First-principles data

Al0.25Ga0.75N with Si3N4 films on its polar faces, N atom (bonded to 2 Si at 1.74 to 1.75 Å and 1 Ga at 1.96 Å; 0.0 Å from the defect's centre; 1.3 Å into the amorphous Si3N4 from the interface at the metal face (0001) of Al0.25Ga0.75N) at an N dangling bond (backed by two Si and one Ga) (charge 0; spin moment 1 μB; 1.3 Å into the amorphous Si3N4 from the interface at the metal face (0001) of Al0.25Ga0.75N) in a stack by r²SCAN ΔSCF on HSE06 geometries (remark: atoms' shifts narrowly missed their lab check; one small model of the interface; the mean of any spin-split line; the carrier is trapped on other atoms nearby) => N 1s CLS vs. the same atom with the defect absent -1.80 eV
α-cristobalite SiO2(101) slab with single (Q3) silanols at a coverage of 4.9 nm⁻², N atom (in C6H17N3Zr; bonded to 2 C and Zr; N-C 1.44 to 1.45 Å, N-Zr 2.04 Å; one of 2 alike) of the adsorbed product of the step O-Zr(NMe2)3* + H → O-Zr(NMe2)2(NMeCH2)* + H2 (earlier: Zr(NMe2)4 binds at O-H and loses NMe2 as HNMe2), surface concentration Γ = 0.61 nm⁻² by PBEsol ΔSCF on r²SCAN+rVV10 geometries (remark: not checked against measurements; the product may have lower forms) => core-level shift (CLS) of N 1s relative to N with 2 C and one Zr as bonded neighbours in the isolated Zr(NMe2)4 molecule 0.27 eV
pristine monoclinic HfO2(-111), N atom (in C2H6N; bonded to 2 C, and to Hf of the surface) of the adsorbed product of the step ZrCp(NMe2)3 → Zr(C5H5)(NMe2)2* + NMe2*, surface concentration Γ = 0.76 nm⁻² by r²SCAN ΔSCF on r²SCAN+rVV10 geometries (remark: not checked against measurements; the product may have lower forms) => N 1s core-level binding-energy shift relative to N bonded to 2 C and Zr in gaseous ZrCp(NMe2)3, averaged over 3 such atoms -0.66 eV, initial-state part of the N 1s shift (relative to N bonded to 2 C and Zr in gaseous ZrCp(NMe2)3, a mean over 3 such atoms) 0.20 eV, final-state (screening) part of the N 1s shift (relative to N bonded to 2 C and Zr in gaseous ZrCp(NMe2)3, a mean over 3 such atoms) -0.86 eV
alpha-aluminum(III) oxide, N_O–Cu_i, charge 0, atom: N with 4 Al at 1.85 to 1.97 Å and 1 Cu at 1.92 Å, part of the defect by HSE06 ΔSCF on r²SCAN geometries (remark: such values missed their lab check) => N 1s binding energy minus that of nitrogen substituting for oxygen in charge state -1 1.16 eV
bare Ge(100), with buckled dimers (p(2×2)), N atom (in C6H18HfN3; bonded to 2 C, and to Ge of the surface) of the adsorbed product of the step Hf(NMe2)3* → Hf(NMe2)2* + NMe2* (earlier: Hf(NMe2)4 dissociates at its bond to NMe2), coverage 0.78 per nm² by PBEsol ΔSCF on r²SCAN+rVV10 geometries (remark: not checked against measurements; the product may have lower forms) => shift of the nitrogen 1s binding energy from that of nitrogen bonded to 2 C and one Hf in tetrakis(dimethylamino)hafnium vapour 0.08 eV